Compound  System  Theory  Remark  Initial-state In 1s binding-energy shift (relative to its element's mean in the defect-free film) [eV]  Initial-state In 1s binding-energy shift (relative to the same atom without the defect) [eV]
amorphous InGaZnO4 of low density (5.53 g/cm³)  In atom (bonded to 6 O; 3.14 Å from the defect) at interstitial H (charge +1; as a hydroxyl; nearest metals Ga at 2.3 Å, Zn at 2.6 Å, Zn at 2.7 Å, Ga at 2.9 Å and In at 3.1 Å)  r²SCAN  not checked against measurements; a learned potential made the glass; without the cell's charged background, about 0.2 eV higher per unit of positive charge; with the core hole its sign may differ  0.17  0.08